rev-vdW-DF2 run on CH adsorbed on the Ir (100) facet (remark: this method missed its lab check) finished: formation energy with CH4(g) and H2(g) as reference states = 0.16 eV